Computed values

amorphous HfO2 film surface with an areal OH density of 6.7/nm², reaction O-H* + HfCp(OMe)3 → O-Hf(C5H5)(OMe)2* + MeOH (HfCp(OMe)3 = (cyclopentadienyl)trimethoxohafnium) at a full inhibitor layer of aniline (bound by aniline + OH* → C6H6N* + H2O; 4.2 per nm²), less one molecule per cell,, slab cell with a surface area of 1.19 nm² by rev-vdW-DF2//r2SCAN+rVV10 (remark: not checked against measurements; one patch of a glass that a learned potential made; the top may be a constrained point on the way into the layer) → transition-state energy (relative to the separated reactants) -0.18 eV, shift of the transition-state energy by the inhibitor (inhibited less uninhibited surface, each at its best site) 1.31 eV
clean Ru(0001) surface, reaction Si(OH)(OtBu)3 → C12H27O4Si* + H* (by O-H scission; Si(OH)(OtBu)3 = tris(tert-butoxy)(hydroxy)silane) at a full inhibitor layer of aniline (bound by aniline → C6H6N* + ½ H2; 1.9 per nm²), slab cell with a surface area of 1.57 nm² by optB88-vdW//r2SCAN+rVV10 (remark: not checked against measurements) → transition-state energy (relative to the separated reactants) -0.78 eV, activation barrier (from the adsorbed state) 0.94 eV, shift of the transition-state energy by the inhibitor (inhibited less uninhibited surface, each at its best site) 0.31 eV, reaction energy (from the separated reactants to the adsorbed products) -1.58 eV
clean W(110) surface, reaction Hf(NMe2)4 → C8H23HfN4* + H* (by C-H scission; Hf(NMe2)4 = tetrakis(dimethylamido)hafnium) at a full inhibitor layer of benzenethiol (bound by PhSH → C6H5S* + ½ H2; 2.0 per nm²), less one molecule per cell,, slab cell with a surface area of 1.48 nm² by rev-vdW-DF2//r2SCAN+rVV10 (remark: not checked against measurements) → transition-state energy (relative to the separated reactants) -1.44 eV, activation barrier (from the adsorbed state) 0.41 eV, shift of the transition-state energy by the inhibitor (inhibited less uninhibited surface, each at its best site) 1.60 eV, reaction energy (from the separated reactants to the adsorbed products) -2.10 eV